Computed values

According to optB86b-vdW, the neutral O interstitial in Cr$_{2}$Rh$_{3}$ [I4/mmm] (25-atom host supercell) has a density of states within about 0.4 eV of the Fermi level of 0.989 states/eV per atom. At the HISS level, Cd$_{2}$Mn$_{3}$O$_{8}$ (110) [C2/m] (10.0 Å thick) (remark: not the ground state) shows a net moment of 0.69 μB per atom. According to HSE06 hybrid DFT, HfPd$_{2}$P$_{2}$ (11$\bar{2}$0) [P$\bar{3}$m1] (5.8 Å thick) (remark: doubtful: it includes the strain energy of another functional's geometry) has a surface energy of 1.14 J/m². At the HSE06 hybrid DFT level, Sr3CaGe2S8 [C2] shows an energy of mixing from Ca2GeS4 and Sr2GeS4 in the Fddd structure of 2.635 meV/atom. At the PET-OMAD-S (machine-learned potential) level, La3YAu4Ge4 [C2/m] shows a bulk modulus of 86 GPa. According to HSE06 hybrid DFT, a neutral Cu vacancy in Gd$_{3}$Cu$_{3}$Sb$_{4}$ [I$\bar{4}$3d] (40-atom host supercell) (remark: doubtful: the k-mesh, or the interpolation on it, may be too coarse) has a net spin moment of the cell of 85 μB. At the optPBE-vdW level, a (100) film of Ca2CuFeO3S (about 8 Å thick) shows a net moment of 0.54 μB per atom. In the lab, Ca3V2O8 (R3c) shows a refractive index of 1.89 (single crystal, about 2% Nd). At the revTPSS level, Ca3V2O8 [R-3m] shows an onset of strong absorption (10 per μm) of 4.031 eV, a reflectance at 589 nm of 14.46 %, a refractive index at 589 nm of 2.227, an extinction coefficient at 589 nm of 0.000, a refractive index at 193 nm of 2.111 and an extinction coefficient at 193 nm of 0.900. According to DFT (PBEsol), a neutral Ga vacancy (5-fold site) in SrRh$_{4}$Ga$_{6}$ [P$\bar{6}$m2] (33-atom supercell, elemental reference states) has a defect formation energy of 2.50 eV. At the HSE06 hybrid DFT level, KSmPdO$_{3}$ (100) [C2/m] (6.3 Å thick) shows an electron affinity of 1.57 eV. At the TASK level, ScTi$_{2}$Al$_{4}$ [I4/mmm] shows a density of states within about 0.4 eV of the Fermi level of 0.727 states/eV per atom. According to rMS-RPBEl, CaMg$_{2}$CdTe$_{3}$Se [Immm] (remark: doubtful: the cell and its end members may not have kept one structure) has an energy of mixing from CaMg2CdSe4 and CaMg2CdTe4 in the I4/mmm structure of 7.927 meV/atom.